Q: What does DD-RSH-CAM give for Pd on Cd's site in Mg3CdTe4 in P-43m (an ordered alloy)?
A: The 300 K emission peak width (FWHM) for capture of a CBM electron by the 0 charge state is 0.29 eV.

Q: What does DD-RSH-CAM give for a Ta dopant on an Al site in magnesium aluminium oxide spinel in Fd-3m, #227?
A: The free-to-bound emission linewidth at room temperature (hole capture in charge state +1) is 0.83 eV.

Task: estimate the DD-RSH-CAM result for the Pd interstitial in rhombohedral lanthanum aluminium oxide in R-3c, #167 (remark: a lower state may be missing; this method missed its lab check on levels).
Answer: free-to-bound emission linewidth at room temperature (hole capture in charge state +1) 0.79 eV

Task: estimate the DD-RSH-CAM result for a Bi dopant on a Se site in MgZn7Se8 in F-43m, #216 (an ordered alloy, on the 16e site with 4 Zn neighbours at a mean 2.47 Å) (remark: this method missed its lab check on levels).
Answer: free-to-bound emission linewidth at room temperature (hole capture in charge state -1) 0.34 eV

Q: What does DD-RSH-CAM give for an In dopant on a Ge site in Ge4SeS3 in P-1, #2 (an ordered alloy, on the 2i site with 3 S neighbours at a mean 2.44 Å) (remark: a charge may not be stable; this method missed its lab check on levels)?
A: The 300 K emission peak width (FWHM) for capture of a CBM electron by the 0 charge state is 0.29 eV.

Task: estimate the DD-RSH-CAM result for Cd on Sc's site in ScAl7N8 in Cm (an ordered alloy) (remark: this method missed its lab check on levels).
Answer: 300 K emission peak width (FWHM) for capture of a CBM electron by the 0 charge state 0.57 eV

Q: What does DD-RSH-CAM give for a Ti dopant on a Ga site in Ga3AlP4 in P-43m, #215 (an ordered alloy) (remark: this method missed its lab check on levels)?
A: The free-to-bound emission linewidth at room temperature (hole capture in charge state -1) is 0.22 eV.

Q: What does DD-RSH-CAM give for Ir on Al's site in InAl3As4 in P-43m (an ordered alloy)?
A: The free-to-bound emission linewidth at room temperature (hole capture in charge state -1) is 0.23 eV.

Q: What does DD-RSH-CAM give for a Pd dopant on a Ga site in GaAl3P4 in P-43m, #215 (an ordered alloy)?
A: The 300 K emission peak width (FWHM) for capture of a CBM electron by the 0 charge state is 0.26 eV.

Q: What does HSE06 give for an Au dopant on an Y site in rhombohedral yttrium oxide fluoride in R-3m, #166 (remark: a charge may not be stable)?
A: The 300 K emission peak width (FWHM) for capture of a CBM electron by the -1 charge state is 0.83 eV.

Task: estimate the DD-RSH-CAM result for a Li dopant on a Ga site in GaAl7N8 in Cm, #8 (an ordered alloy).
Answer: 300 K emission peak width (FWHM) for capture of a CBM electron by the -1 charge state 0.65 eV

Q: What does DD-RSH-CAM give for a Cu dopant on an Al site in luzonite Ga3AlAs4 in P-43m, #215 (an ordered alloy) (remark: this method missed its lab check on levels)?
A: The 300 K emission peak width (FWHM) for capture of a CBM electron by the -1 charge state is 0.23 eV.

Task: estimate the DD-RSH-CAM result for a Sr dopant on an In site in InAl7N8 in Cm, #8 (an ordered alloy) (remark: a charge may not be stable; this method missed its lab check on levels).
Answer: 300 K emission peak width (FWHM) for capture of a CBM electron by the 0 charge state 0.63 eV

Task: estimate the DD-RSH-CAM result for Li on Dy's site in Dy2O3 in Ia-3 (on the 8a site with 6 O neighbours at a mean 2.28 Å).
Answer: 300 K emission peak width (FWHM) for capture of a CBM electron by the -1 charge state 0.70 eV